Relaxed structures from a DFT study of these cases:
- N on O's site with added H near the interface of amorphous Al2O3 on amorphous In3GaZn2O8
- N on O's site near the interface of amorphous Al2O3 on amorphous In3GaZn2O8

They can include metastable forms and reference structures, such as a clean host or a free molecule. Learned potentials proposed many of the starting structures, and made any amorphous part.

A periodic cell (Al52Ga10HIn30NO157Zn20), relaxed in r2SCAN:
271
Lattice="11 0 0 0 11 0 0 0 26.1985" pbc="T T T"
O 7.539 9.483 0.243
O 0.34 10.079 0.207
In 8.232 3.529 0.414
O 5.53 7.168 0.624
In 2.552 3.738 0.654
Zn 3.611 0.332 0.783
Zn 6.952 0.253 0.814
O 9.22 5.193 1.012
Ga 5.724 5.278 1.06
In 3.453 7.45 1.107
In 9.393 9.109 1.088
O 5.976 3.198 1.154
O 1.304 7.738 1.157
O 3.849 5.214 1.424
In 0.089 6.026 1.433
Zn 0.042 2.402 1.633
O 9.173 2.234 1.707
O 3.275 9.666 1.74
O 3.295 2.029 1.916
Zn 1.339 9.722 1.963
O 1.036 3.961 2.269
O 5.853 0.108 2.419
O 9.446 7.489 2.41
O 0.862 0.778 2.567
O 8.852 10.521 2.57
Zn 8.456 5.726 2.731
In 5.337 2.115 2.795
O 6.522 5.635 2.762
O 3.918 7.249 3.167
Zn 4.121 5.177 3.434
Ga 10.323 0.075 3.522
Ga 2.342 1.529 3.475
Zn 8.864 2.715 3.537
O 0.569 6.492 3.609
O 0.245 9.427 3.635
In 4.273 9.434 3.581
O 7.159 1.955 3.944
O 9.437 4.492 4.012
Ga 10.194 7.718 4.122
In 7.256 10.683 4.146
O 4.714 3.513 4.205
O 6.147 8.902 4.209
O 3.547 0.355 4.275
In 0.649 4.413 4.316
Zn 2.304 7.101 4.306
O 10.048 1.497 4.604
In 6.415 6.867 4.601
O 2.654 5.269 4.838
O 1.773 2.563 4.888
O 8.542 7.107 5.009
O 2.938 8.703 5.223
Zn 1.173 9.476 5.386
In 6.303 2.857 5.638
O 8.851 10.142 5.553
O 6.852 4.976 5.706
O 10.85 8.07 5.896
O 6.33 0.469 5.971
Zn 4.295 0.495 6.054
In 8.962 4.961 6.069
In 3.134 3.882 6.226
O 0.111 4.824 6.297
O 5.118 6.871 6.268
In 9.165 1.018 6.467
Zn 1.169 1.573 6.514
O 4.504 2.364 6.629
O 8.13 2.92 6.74
In 8.891 8.383 6.845
O 1.175 10.639 6.874
Zn 0.39 6.537 7.076
In 3.872 8.224 7.121
Zn 5.847 5.441 7.345
O 10.607 1.975 7.508
O 4.29 10.273 7.601
O 2.114 2.808 7.739
O 9.366 6.392 7.661
O 1.786 7.724 7.859
O 7.144 8.691 7.93
In 6.428 10.724 7.979
O 4.167 4.68 8.124
Ga 0.94 9.44 8.224
O 8.358 0.507 8.363
In 3.965 2.509 8.74
In 7.785 2.728 8.839
O 10.177 9.104 8.772
O 5.94 1.674 8.892
O 6.839 4.776 8.932
In 0.401 2.9 9.144
O 4.362 7.994 9.22
Zn 8.661 5.54 9.26
O 9.459 3.789 9.718
Zn 2.291 7.455 9.821
O 1.823 9.574 9.844
In 3.963 10.078 9.845
In 6.542 8.104 9.852
O 3.239 1.027 10.033
In 4.849 5.105 10.11
In 9.258 0.014 10.151
O 6.116 10.158 10.164
Ga 10.169 7.979 10.309
O 10.882 1.219 10.371
O 1.886 3.518 10.447
O 8.496 7.161 10.387
O 0.531 6.811 10.577
Zn 1.48 0.28 10.832
O 4.648 3.156 10.768
Zn 5.982 1.593 10.895
O 7.966 1.629 10.859
O 3.213 6.231 11.062
O 5.992 6.483 11.15
O 9.833 9.451 11.485
Ga 3.053 2.453 11.66
In 1.491 5.16 11.783
In 9.19 2.955 11.851
O 3.845 9.486 11.923
Zn 7.833 6.423 12.132
In 4.454 7.467 12.305
O 10.865 3.929 12.415
N 2.186 0.891 12.559
O 7.938 4.551 12.567
O 5.356 1.193 12.676
O 6.273 8.5 12.696
Zn 5.599 10.304 12.727
O 2.882 3.897 12.867
O 9.947 1.418 13.308
Ga 9.917 8.934 13.261
Ga 0.774 1.541 13.538
O 8.722 7.548 13.517
In 2.498 9.814 13.523
O 0.682 8.556 13.694
O 0.913 5.727 13.919
O 3.334 7.684 13.975
Al 10.951 4.292 14.12
Ga 5.875 2.085 14.168
O 5.661 3.931 14.205
Al 7.507 4.263 14.255
Zn 3.805 4.454 14.355
O 7.674 2.469 14.476
In 7.116 8.476 14.581
O 0.882 2.935 14.74
O 6.406 10.455 14.656
O 0.928 0.043 14.838
Al 0.83 7.186 14.827
O 9.533 9.955 14.833
H 0.088 10.529 14.791
O 9.425 4.558 14.963
In 9.105 1.151 15.232
O 7.257 5.768 15.314
O 3.024 9.543 15.625
O 4.024 5.826 15.832
O 10.256 7.285 15.782
Al 3.607 7.734 15.784
O 5.232 1.597 15.9
Al 8.978 6.028 15.889
O 5.59 7.737 15.937
O 1.914 6.96 16.176
Al 6.142 0.09 16.256
O 2.995 3.58 16.272
Al 9.787 8.943 16.32
Al 5.735 5.901 16.354
Al 1.813 10.556 16.405
Al 1.205 2.693 16.485
O 8.093 8.462 16.608
O 10.371 2.111 16.709
Al 2.368 5.266 16.665
O 7.817 0.431 16.793
O 2.071 1.213 16.894
Al 4.53 2.905 16.931
O 0.633 4.365 17.04
O 0.274 9.717 17.014
O 5.719 4.23 17.178
Al 9.763 3.635 17.401
O 5.486 9.894 17.38
O 8.867 5.213 17.472
Al 6.529 8.316 17.479
O 8.017 2.934 17.822
O 3.806 7.831 17.83
O 6.587 6.455 17.948
Al 7.246 4.517 18.079
O 2.571 10.306 18.214
Al 7.898 1.277 18.345
O 2.529 5.373 18.424
Al 4.084 9.463 18.352
O 4.209 2.1 18.451
Al 2.543 1.22 18.725
Al 0.804 9.662 18.747
O 1.413 2.637 18.832
Al 2.695 7.026 18.942
Al 1.091 4.439 19.069
O 6.455 0.654 19.168
O 10.168 3.55 19.187
O 1.311 8.048 19.211
O 6.8 8.601 19.236
O 10.127 9.143 19.332
O 9.306 0.942 19.377
O 0.009 5.81 19.449
O 0.767 0.265 19.588
Al 10.866 1.913 19.553
Al 7.182 6.862 19.682
O 7.474 4.806 19.844
Al 10.63 7.486 19.94
Al 5.072 1.614 19.967
Al 9.406 5.088 19.97
O 8.891 6.861 20.046
O 4.503 9.427 20.138
Al 6.354 10.056 20.29
Al 9.45 10.423 20.292
O 3.342 0.952 20.393
O 3.417 6.837 20.539
O 1.812 4.377 20.898
O 5.908 6.454 20.87
O 5.906 2.896 20.968
O 7.938 10.271 21.083
O 0.405 1.967 21.295
Al 6.112 4.698 21.315
Al 4.796 7.825 21.3
O 5.542 0.43 21.387
Al 0.917 0.255 21.506
Al 3.768 10.556 21.484
O 9.813 4.68 21.642
Al 2.921 5.557 21.64
O 2.05 9.887 21.553
O 0.109 7.479 21.652
O 10.374 10.468 21.772
O 6.13 8.846 21.965
Al 1.352 3.159 22.092
O 4.337 4.626 22.197
Al 6.484 1.732 22.31
Al 1.67 8.209 22.401
Al 0.084 5.8 22.544
O 3.591 8.313 22.588
O 8.148 2.324 22.696
Al 7.516 9.617 22.665
O 7.155 4.894 22.828
O 1.863 6.354 22.806
O 2.744 2.463 22.999
Al 8.793 4.131 22.988
O 0.62 4.096 23.347
O 3.956 10.959 23.298
O 1.002 0.477 23.447
Al 4.119 3.454 23.515
O 8.929 8.921 23.48
Al 10.396 10.016 23.455
O 6.993 0.116 23.574
O 5.562 2.438 23.687
O 9.775 5.911 23.78
Al 2.637 0.916 23.896
O 0.712 8.851 23.87
O 4.952 6.445 24.083
Al 6.502 5.777 24.243
Al 4.093 7.918 24.217
Al 8.526 1.536 24.268
Al 9.189 7.399 24.431
Al 5.38 10.814 24.358
O 9.806 0.343 24.582
O 9.32 3.378 24.607
O 5.338 9.109 24.823
O 7.498 7.129 24.853
Al 0.048 3.867 24.979
O 3.974 3.405 25.299
Al 0.518 0.62 25.367
O 2.769 8.051 25.351
O 2.338 0.64 25.57
Al 5.657 2.604 25.593
O 6.552 4.614 25.576
Al 0.979 8.424 25.632
O 7.434 1.802 25.654
O 5.162 0.782 25.83
O 10.22 7.792 25.797
Al 6.498 8.227 25.842
O 0.441 2.345 25.866
O 0.998 4.969 25.979

A periodic cell (Al52Ga10HIn30NO157Zn20), relaxed in r2SCAN:
271
Lattice="11 0 0 0 11 0 0 0 26.1985" pbc="T T T"
O 7.542 9.478 0.241
O 0.336 10.075 0.203
In 8.243 3.515 0.396
In 2.556 3.733 0.65
O 5.544 7.166 0.632
Zn 6.94 0.239 0.812
Zn 3.604 0.332 0.769
O 9.233 5.172 1.009
Ga 5.731 5.271 1.048
In 3.464 7.447 1.097
In 9.398 9.113 1.075
O 5.977 3.185 1.15
O 1.315 7.739 1.153
O 3.855 5.209 1.423
In 0.089 6.035 1.403
Zn 0.042 2.397 1.628
O 9.172 2.227 1.709
O 3.273 9.669 1.731
O 3.295 2.019 1.921
Zn 1.338 9.724 1.955
O 1.046 3.947 2.267
O 5.847 0.096 2.429
O 9.449 7.484 2.387
O 0.862 0.777 2.579
O 8.848 10.511 2.575
O 6.537 5.618 2.748
Zn 8.471 5.711 2.719
In 5.335 2.109 2.788
O 3.932 7.253 3.158
Zn 4.121 5.173 3.43
Ga 10.316 0.077 3.526
Ga 2.343 1.526 3.483
Zn 8.861 2.708 3.535
O 0.568 6.489 3.592
O 0.24 9.426 3.624
In 4.285 9.446 3.557
O 7.155 1.943 3.949
O 9.444 4.483 4.015
Ga 10.198 7.721 4.097
O 4.71 3.505 4.205
O 6.145 8.912 4.227
In 7.26 10.688 4.16
O 3.544 0.35 4.288
In 0.649 4.416 4.302
Zn 2.304 7.098 4.268
O 10.046 1.5 4.609
In 6.429 6.866 4.554
O 2.651 5.265 4.829
O 1.776 2.562 4.904
O 8.55 7.117 4.983
O 2.916 8.706 5.195
Zn 1.164 9.492 5.376
In 6.301 2.868 5.625
O 8.863 10.17 5.558
O 6.875 4.977 5.672
O 10.848 8.08 5.879
O 6.334 0.463 6.008
Zn 4.313 0.465 6.06
In 8.975 4.947 6.069
In 3.115 3.861 6.213
O 5.101 6.833 6.185
O 0.135 4.836 6.294
In 9.176 1.037 6.49
Zn 1.15 1.595 6.535
O 4.509 2.348 6.621
O 8.105 2.927 6.747
In 8.887 8.389 6.806
O 1.098 10.666 6.862
In 3.872 8.185 7.046
Zn 0.378 6.557 7.051
Zn 5.867 5.46 7.303
O 10.584 2.137 7.452
O 9.364 6.399 7.648
O 4.286 10.213 7.603
O 2.148 2.75 7.808
O 1.76 7.761 7.85
O 7.146 8.685 7.88
O 4.148 4.698 8.045
In 6.431 10.722 8.018
Ga 0.892 9.476 8.217
O 8.351 0.546 8.391
In 4.036 2.544 8.709
In 7.789 2.777 8.846
O 10.139 9.134 8.766
O 6.813 4.832 8.904
O 5.96 1.711 8.97
In 0.373 3.011 9.131
O 4.431 7.81 9.104
Zn 8.65 5.566 9.252
O 9.429 3.833 9.749
Zn 2.129 7.463 9.779
In 6.563 8.009 9.777
O 1.806 9.602 9.832
In 3.979 9.821 9.816
O 3.439 0.844 9.925
In 4.663 5.271 10.018
O 6.09 10.035 10.134
In 9.222 0.095 10.21
O 10.904 1.229 10.217
Ga 10.063 8.078 10.327
O 1.744 3.912 10.404
O 8.453 7.165 10.409
O 0.409 6.915 10.609
O 4.476 3.272 10.715
Zn 1.453 0.314 10.811
H 3.519 1.005 10.891
O 7.956 1.703 10.898
Zn 5.96 1.795 10.957
O 3.108 6.416 11.047
O 5.944 6.451 11.156
O 9.807 9.525 11.522
Ga 2.816 2.98 11.69
In 9.189 2.991 11.927
In 1.309 5.46 11.903
O 3.781 9.485 11.972
Zn 7.796 6.437 12.188
N 2.244 1.293 12.265
In 4.473 7.433 12.355
O 10.816 4.038 12.466
O 5.423 1.178 12.656
O 7.932 4.575 12.655
O 6.256 8.488 12.744
Zn 5.594 10.291 12.713
O 2.902 4.362 12.868
O 10.051 1.416 13.273
Ga 9.932 8.974 13.31
Ga 0.911 1.466 13.533
O 8.724 7.569 13.518
In 2.489 9.575 13.628
O 0.649 8.428 13.713
O 0.816 5.726 14.044
O 3.36 7.592 14.027
Ga 5.922 1.988 14.204
Al 10.944 4.237 14.198
O 5.66 3.841 14.253
Al 7.482 4.211 14.319
O 7.727 2.413 14.449
Zn 3.852 4.473 14.435
In 7.159 8.54 14.615
O 1.271 10.979 14.598
O 0.954 2.903 14.719
O 6.357 10.488 14.664
O 9.396 9.93 14.828
Al 0.754 7.161 14.963
O 9.452 4.472 15.136
In 9.194 1.088 15.193
O 7.27 5.708 15.375
O 3.073 9.444 15.726
O 5.261 1.58 15.94
O 4.046 5.816 15.917
O 10.206 7.296 15.878
Al 3.632 7.687 15.861
Al 8.967 6.005 15.974
O 5.62 7.718 15.954
O 1.917 6.93 16.236
Al 6.165 0.076 16.295
O 3.028 3.563 16.266
Al 9.759 8.995 16.337
Al 1.813 10.567 16.27
Al 5.758 5.898 16.415
Al 1.233 2.666 16.475
O 8.076 8.486 16.65
O 10.407 2.085 16.685
Al 2.374 5.233 16.697
O 7.852 0.414 16.784
O 2.076 1.184 16.883
Al 4.553 2.891 16.948
O 0.281 9.761 16.95
O 0.663 4.346 17.018
O 5.731 4.215 17.225
Al 9.775 3.629 17.338
O 5.498 9.88 17.407
Al 6.525 8.307 17.507
O 8.886 5.219 17.567
O 8.039 2.924 17.791
O 3.846 7.796 17.87
O 6.602 6.447 17.981
Al 7.261 4.49 18.116
O 2.581 10.303 18.233
Al 7.918 1.27 18.327
Al 4.076 9.45 18.348
O 4.207 2.078 18.453
O 2.544 5.34 18.451
Al 2.546 1.184 18.713
Al 0.827 9.666 18.685
O 1.431 2.616 18.821
Al 2.694 7.004 18.949
Al 1.096 4.411 19.078
O 6.469 0.661 19.16
O 10.194 3.538 19.152
O 1.317 8.047 19.172
O 6.81 8.592 19.26
O 10.134 9.138 19.274
O 9.315 0.936 19.366
O 0.034 5.803 19.442
Al 10.876 1.901 19.531
O 0.765 0.25 19.571
Al 7.198 6.859 19.703
O 7.481 4.784 19.872
Al 9.423 5.081 19.931
Al 10.647 7.485 19.911
Al 5.071 1.606 19.964
O 8.909 6.854 20.041
O 4.514 9.42 20.142
Al 6.364 10.056 20.285
Al 9.463 10.405 20.263
O 3.341 0.945 20.403
O 3.412 6.831 20.55
O 1.816 4.361 20.905
O 5.913 6.448 20.88
O 5.896 2.892 20.968
O 7.954 10.262 21.072
O 0.411 1.95 21.28
Al 6.119 4.691 21.318
Al 4.803 7.825 21.295
O 5.555 0.425 21.382
Al 0.928 0.236 21.471
Al 3.776 10.546 21.477
O 9.821 4.67 21.617
Al 2.923 5.545 21.644
O 0.129 7.475 21.627
O 2.063 9.874 21.552
O 10.389 10.442 21.745
O 6.138 8.842 21.978
Al 1.351 3.139 22.088
O 4.34 4.62 22.209
Al 6.486 1.734 22.299
Al 1.68 8.195 22.391
Al 0.087 5.791 22.517
O 3.598 8.298 22.591
O 8.15 2.316 22.686
Al 7.533 9.612 22.654
O 7.162 4.883 22.83
O 1.861 6.341 22.808
O 2.742 2.447 23.003
Al 8.804 4.122 22.969
O 0.614 4.079 23.338
O 3.964 10.947 23.293
O 0.995 0.457 23.439
Al 10.416 10.016 23.435
Al 4.119 3.438 23.515
O 8.945 8.917 23.473
O 7.01 0.11 23.575
O 5.565 2.423 23.686
O 9.783 5.907 23.759
Al 2.633 0.892 23.882
O 0.72 8.838 23.863
O 4.963 6.438 24.107
Al 6.516 5.769 24.241
Al 4.104 7.911 24.215
Al 8.511 1.509 24.253
Al 5.39 10.805 24.349
Al 9.204 7.394 24.417
O 9.806 0.334 24.571
O 9.319 3.374 24.599
O 5.344 9.103 24.825
O 7.513 7.122 24.851
Al 0.047 3.858 24.969
O 3.979 3.395 25.3
O 2.778 8.048 25.348
Al 0.512 0.616 25.355
O 2.332 0.631 25.559
Al 5.66 2.591 25.59
O 6.562 4.607 25.579
Al 0.987 8.419 25.622
O 7.436 1.789 25.651
O 5.166 0.768 25.829
O 10.232 7.775 25.794
Al 6.507 8.216 25.834
O 0.436 2.337 25.864
O 1.002 4.958 25.971

A periodic cell (Al52Ga10HIn30NO157Zn20), relaxed in r2SCAN:
271
Lattice="11 0 0 0 11 0 0 0 26.1985" pbc="T T T"
O 7.538 9.483 0.244
O 0.34 10.079 0.208
In 8.239 3.529 0.406
O 5.539 7.17 0.633
In 2.553 3.741 0.65
Zn 6.944 0.249 0.814
Zn 3.612 0.334 0.783
O 9.218 5.194 1.019
Ga 5.727 5.278 1.057
In 3.46 7.453 1.105
In 9.391 9.112 1.085
O 5.976 3.2 1.155
O 1.308 7.738 1.159
O 3.85 5.217 1.422
In 0.086 6.033 1.43
Zn 0.043 2.414 1.63
O 9.174 2.238 1.711
O 3.273 9.67 1.742
O 3.294 2.033 1.92
Zn 1.337 9.722 1.961
O 1.037 3.968 2.274
O 5.847 0.109 2.425
O 9.438 7.496 2.414
O 0.861 0.788 2.565
O 8.845 10.521 2.571
Zn 8.449 5.733 2.73
In 5.335 2.12 2.794
O 6.515 5.633 2.77
O 3.917 7.253 3.17
Zn 4.12 5.181 3.428
Ga 10.321 0.088 3.507
Ga 2.338 1.537 3.477
Zn 8.858 2.719 3.538
O 0.56 6.502 3.615
O 0.239 9.436 3.634
In 4.269 9.441 3.582
O 7.154 1.957 3.949
O 9.428 4.496 4.015
Ga 10.184 7.728 4.127
O 4.707 3.515 4.207
O 6.139 8.908 4.221
In 7.25 10.688 4.151
O 3.533 0.356 4.282
In 0.639 4.423 4.315
Zn 2.299 7.111 4.3
O 10.039 1.495 4.606
In 6.404 6.871 4.602
O 2.65 5.279 4.834
O 1.767 2.569 4.894
O 8.531 7.112 5.015
O 2.934 8.706 5.226
Zn 1.17 9.485 5.378
In 6.295 2.861 5.638
O 8.826 10.143 5.571
O 6.839 4.98 5.714
O 10.838 8.085 5.901
O 6.311 0.477 5.98
Zn 4.281 0.491 6.059
In 8.953 4.969 6.067
In 3.122 3.89 6.215
O 0.103 4.831 6.298
O 5.122 6.888 6.285
In 9.16 1.02 6.47
Zn 1.17 1.581 6.523
O 4.488 2.37 6.624
O 8.123 2.926 6.741
In 8.87 8.388 6.856
O 1.182 10.645 6.87
Zn 0.381 6.547 7.071
In 3.863 8.231 7.132
Zn 5.846 5.453 7.355
O 10.604 1.971 7.512
O 4.277 10.275 7.617
O 9.353 6.399 7.66
O 2.102 2.843 7.753
O 1.783 7.723 7.857
O 7.133 8.697 7.97
In 6.41 10.73 7.989
O 4.163 4.693 8.137
Ga 0.93 9.435 8.208
O 8.338 0.518 8.364
In 3.976 2.534 8.72
In 7.783 2.738 8.839
O 10.166 9.115 8.761
O 5.929 1.7 8.911
O 6.826 4.783 8.95
In 0.393 2.923 9.139
Zn 8.648 5.557 9.261
O 4.325 7.992 9.254
O 9.458 3.807 9.703
Zn 2.321 7.465 9.827
O 1.804 9.58 9.832
In 6.535 8.13 9.905
In 3.935 10.094 9.872
O 3.2 1.052 9.981
In 4.849 5.125 10.12
In 9.235 0.026 10.153
O 6.076 10.181 10.163
Ga 10.155 8.008 10.308
O 10.845 1.254 10.365
O 8.492 7.171 10.396
O 1.848 3.563 10.501
O 0.532 6.842 10.536
Zn 1.413 0.252 10.815
O 4.589 3.182 10.804
Zn 5.971 1.615 10.911
O 7.95 1.644 10.85
O 3.2 6.205 11.13
O 5.983 6.494 11.179
O 9.842 9.476 11.483
Ga 3.001 2.383 11.56
In 9.201 2.949 11.835
In 1.403 5.243 11.75
O 3.792 9.492 11.959
Zn 7.852 6.398 12.145
In 4.455 7.493 12.344
O 10.801 4.049 12.39
N 2.153 0.916 12.487
O 7.942 4.528 12.571
O 5.34 1.21 12.677
O 6.267 8.548 12.699
Zn 5.535 10.323 12.774
O 2.864 3.798 13.025
O 9.924 1.441 13.282
Ga 9.94 8.945 13.273
O 8.725 7.541 13.484
Ga 0.736 1.359 13.58
H 2.186 3.415 13.645
O 0.683 8.464 13.619
In 2.427 9.817 13.566
O 0.981 5.67 13.938
O 3.324 7.63 14.007
O 5.698 3.92 14.149
Al 10.918 4.294 14.109
Ga 5.903 2.065 14.179
Al 7.541 4.247 14.271
Zn 3.949 4.57 14.406
O 7.691 2.451 14.511
O 0.955 2.937 14.622
In 7.181 8.552 14.574
O 6.362 10.493 14.667
Al 0.865 7.16 14.812
O 9.341 9.888 14.793
O 0.995 10.971 14.759
O 9.427 4.57 14.98
In 9.121 1.059 15.205
O 7.262 5.747 15.325
O 10.283 7.282 15.745
O 3.031 9.518 15.665
Al 3.617 7.748 15.815
O 5.235 1.617 15.91
O 4.057 5.849 15.881
Al 8.971 6.064 15.906
O 5.628 7.759 15.933
O 3.016 3.589 16.224
O 1.921 6.943 16.187
Al 6.129 0.106 16.279
Al 9.805 8.946 16.275
Al 1.754 10.576 16.317
Al 1.213 2.685 16.405
Al 5.772 5.934 16.383
O 10.387 2.134 16.602
O 8.134 8.389 16.628
Al 2.362 5.256 16.671
O 7.819 0.407 16.8
O 2.048 1.22 16.893
Al 4.535 2.919 16.938
O 0.657 4.342 16.997
O 0.249 9.732 17.007
O 5.733 4.235 17.179
Al 9.775 3.628 17.365
O 5.492 9.898 17.396
O 8.884 5.213 17.477
Al 6.553 8.328 17.48
O 8.037 2.925 17.801
O 3.818 7.827 17.836
O 6.6 6.46 17.962
Al 7.265 4.506 18.079
O 2.563 10.321 18.223
Al 7.906 1.274 18.339
Al 4.069 9.47 18.341
O 4.203 2.109 18.448
O 2.535 5.358 18.427
Al 2.537 1.212 18.715
Al 0.81 9.666 18.727
O 1.424 2.632 18.872
Al 2.699 7.018 18.939
Al 1.105 4.423 19.085
O 6.456 0.669 19.164
O 10.18 3.543 19.161
O 1.318 8.047 19.194
O 6.82 8.608 19.239
O 10.138 9.139 19.34
O 9.314 0.946 19.369
O 0.024 5.802 19.44
O 0.756 0.259 19.602
Al 10.874 1.914 19.569
Al 7.197 6.869 19.683
O 7.485 4.794 19.843
Al 10.644 7.483 19.929
Al 5.067 1.619 19.963
Al 9.418 5.082 19.955
O 8.905 6.852 20.042
O 4.509 9.427 20.134
Al 6.36 10.063 20.283
Al 9.462 10.424 20.287
O 3.346 0.952 20.392
O 3.422 6.833 20.537
O 1.816 4.382 20.912
O 5.918 6.456 20.867
O 5.903 2.9 20.967
O 7.944 10.281 21.077
O 0.401 1.964 21.313
Al 6.122 4.7 21.31
Al 4.803 7.831 21.289
O 5.548 0.433 21.385
Al 0.918 0.249 21.505
Al 3.773 10.558 21.478
O 9.823 4.671 21.632
Al 2.929 5.562 21.648
O 0.125 7.471 21.643
O 2.057 9.887 21.562
O 10.374 10.468 21.778
O 6.138 8.848 21.964
Al 1.358 3.155 22.097
O 4.345 4.63 22.204
Al 6.486 1.737 22.303
Al 1.676 8.207 22.4
Al 0.093 5.796 22.536
O 3.599 8.305 22.586
O 8.15 2.325 22.694
Al 7.525 9.621 22.657
O 7.162 4.894 22.826
O 1.87 6.355 22.817
O 2.748 2.458 23.004
Al 8.8 4.13 22.98
O 0.625 4.096 23.35
O 3.962 10.956 23.297
O 1.003 0.469 23.457
Al 4.123 3.452 23.515
O 8.933 8.921 23.48
Al 10.401 10.017 23.458
O 7.003 0.116 23.577
O 5.566 2.436 23.688
O 9.781 5.911 23.77
Al 2.641 0.908 23.896
O 0.712 8.844 23.871
O 4.957 6.443 24.102
Al 6.509 5.774 24.241
Al 4.098 7.916 24.215
Al 8.518 1.524 24.263
Al 9.196 7.397 24.427
Al 5.387 10.812 24.355
O 9.806 0.342 24.587
O 9.322 3.379 24.605
O 5.341 9.108 24.823
O 7.505 7.125 24.855
Al 0.049 3.868 24.977
O 3.978 3.405 25.3
Al 0.52 0.622 25.366
O 2.774 8.054 25.352
O 2.34 0.642 25.573
Al 5.66 2.603 25.593
O 6.558 4.612 25.578
Al 0.982 8.422 25.631
O 7.436 1.801 25.657
O 5.167 0.779 25.831
O 10.223 7.786 25.8
Al 6.502 8.223 25.838
O 0.444 2.348 25.868
O 0.995 4.97 25.982
